Computed values

Within DFT (PBE), reidite (ZrSiO4) [I41/a] (+1% biaxial strain in the (001) plane, other dimensions held) is found to have a mean nearest-neighbour distance of 1.758 Å, a shortest center-to-vertex distance in the O coordination polyhedron of 1.675 Å and a maximum distance from O to its first-shell neighbors of 1.675 Å.

γ-TiH [P42/mmc] (+2.4% biaxial strain in the (001) plane) was studied in WC (remark: without LO-TO splitting), where its top zone-centre optical mode equals 1432 cm⁻¹.

intermetallic RuPd [P4/mmm, tetragonal] was studied in PW91, where its DOS within ~0.2 eV of E$_F$ equals 1.556 states/eV per atom and its ⟨v$_F$⟩ equals 3.898 10⁵ m/s.

A free-standing 2D crystal of Al$_2$SeS was studied in DFT (PBEsol), where its formation energy per atom equals -0.70 eV/atom.

Within MACE-MPA-0 (machine-learned potential), zinc tin hafnium oxide (Zn$_2$SnHfO$_6$) [R3, rhombohedral] is found to have a B$_0$ of 131 GPa.

Within MACE-MPA-0 (machine-learned potential), tin lead silicide (Sn$_3$Pb$_2$Si) [P3m1, trigonal] is found to have a polycrystalline shear modulus in the Voigt-Reuss-Hill approximation of 10.61 GPa, an E$_{Hill}$ of 28.99 GPa, an elastic modulus C$_{11}$ of 52.24 GPa, an elastic modulus C$_{12}$ of 29.12 GPa, an elastic modulus C$_{13}$ of 26.83 GPa and an elastic modulus C$_{33}$ of 54.51 GPa.

Within SevenNet-0 (machine-learned potential), chromium iron cobalt oxide (Cr$_2$FeCoO$_6$) [R3, rhombohedral] is found to have an elastic modulus C$_{44}$ of 39.66 GPa.

Within DFT (PBEsol), silica [C2, monoclinic] (uniaxial strain ∥ [010]: -2%) is found to have a maximum distance from O to its first-shell neighbors of 1.640 Å and a ⟨ε$_⊥$⟩ of 0.614 %.

Within DFT (PBE), Pd3In2 [R-3m] (on the lattice of Li3In2) is found to have a mean nearest-neighbour distance of 2.755 Å and an average distance from the Pd site to the atoms in its nearest-neighbour shell of 2.963 Å.

Within PBE+D3(BJ), Al2Se3 [P-3m1] (+1.6% uniaxial strain along [1-100]) is found to have a unit-cell parameter a of 3.693 Å, a c of 9.216 Å, a ρ of 4.483 g/cm^3, a mean nearest-neighbour distance of 2.504 Å, a shortest center-to-vertex distance in the Se coordination polyhedron of 2.447 Å and a maximum distance from Se to its first-shell neighbors of 2.792 Å. Experimentally, unstrained Al2Se3 (defect wurtzite, P63mc) has a density of 3.91 g/cm³.

Within optB88-vdW, In$_4$Al$_2$N$_5$Sb [Cm, monoclinic] (remark: doubtful: it includes the strain energy of another functional's geometry) is found to have a formation energy per atom of -0.38 eV/atom.

potassium lanthanum hafnium oxide (KLaHf$_2$O$_6$) [Amm2, orthorhombic] (under 2 GPa pressure) was studied in DFT (PBEsol), where its unit-cell parameter a equals 8.195 Å, its b-axis lattice constant equals 5.724 Å, its c equals 5.742 Å, its ρ equals 7.781 g/cm^3, its mean nearest-neighbour distance equals 2.173 Å and its shortest center-to-vertex distance in the O coordination polyhedron equals 2.025 Å.